hybrid DFT (HSE06) gives ZnFePO5 in P-1, no. 2 a computed gap between filled and empty levels of 3.403 eV and a largest spin moment on one atom of 4.114 μB. DFT (LDA) gives a Fe dopant on a Sn site (Fe_Sn) in a sheet of SnSeTe (1/8 substitution) a computed gap between filled and empty levels of 0.000 eV. DFT (r2SCAN) gives a Si dopant on a B site (Si_B) (site 3 of 5) in GaB5P6 in P1, no. 1 (1/10 substitution) a computed gap between filled and empty levels of 0.000 eV. r2SCANh gives a neutral S-on-W antisite defect (S_W) (next to 6 S) in WSTe in P-6m2, no. 187 (24 atoms/cell) a computed gap between filled and empty levels of 0.136 eV. hybrid DFT (HSE06) gives an As dopant on a S site (As_S) in Y2S2Se in Immm, no. 71 (1/14 substitution) a computed gap between filled and empty levels of 1.045 eV, a net spin moment of the cell of 1 μB and a largest spin moment on one atom of 0.515 μB. DFT (LDA) predicts that S substituting for Te in a sheet of Zr3Se4Te2 (16.7% S) has a computed gap between filled and empty levels of 0.098 eV. DFT (PBEsol) gives an O dopant on a S site (O_S) in beta-HgS in F-43m, no. 216 (O doping level: 6.25%) a computed gap between filled and empty levels of 0.000 eV. DFT (PBEsol) gives La3Y6In9BiTe17 in P1, no. 1 a computed gap between filled and empty levels of 0.000 eV.